Within r²SCAN on r²SCAN+rVV10 geometries, substitutional Al on the Hf site with a paired O vacancy at the 180° domain boundary on the (010) plane in polar Pca2₁ HfO2 (tetragonal mode preserved across the wall, polar layers in registry, q = +1, defect pair at (0, 0, 0) and (-0.25, -0.25, -0.25) in the nonpolar parent cell, 3-fold coordinated O site, one pair per 53 Å² of wall) (remark: not checked against measurements; the defect partly reverses its neighbours; uncorrected for its images' field, which can attract the wall) is found to have an energy difference between the two domains (absolute value) of 0.649 eV.
Within LDA on r²SCAN+rVV10 geometries, a vacancy of O at the 180° domain wall on (100) in polar orthorhombic (Pca21) Hf0.5Zr0.5O2 (with the tetragonal pattern kept and the polar layers in register, cations ordered in planes that alternate along c, charge 0, defect at (0.25, 0.25, 0.25) of the non-polar parent's cell, 4-fold O site, one defect per 51 Å² of wall) (remark: not checked against measurements) is found to have an energy difference between the two domains (absolute value) of 0.044 eV.
a vacancy on the O sublattice at the 180° ferroelectric domain wall on (100) in polar orthorhombic (Pca2₁) HfO2 (with the tetragonal pattern reversed and the polar layers in register, charge +1, defect at (0.25, 0.75, 0.25) of the non-polar parent's cell, 3-fold O site, one defect per 51 Å² of wall) was studied in LDA on r²SCAN+rVV10 geometries (remark: not checked against measurements; uncorrected for its images' field, which can attract the wall), where its energy difference between the two domains (absolute value) equals 0.001 eV.